## nonpolar o-phase (Pbcn) Hf0.5Zr0.5O2 (100) film with 6 layers of metal ions and vacuum on both sides, indexed on a 4.9 × 5.7 × 5.2 Å cell, Hf and Zr in alternate planes, in-plane lattice relaxed, with areas as cut, bare
one-shot HSE06 on r2SCAN+rVV10 orbitals and geometries results
remark: this method missed its lab check; the k-mesh can miss a band edge
ionization energy from the bulk VBM averaged over both surfaces: 8.89 eV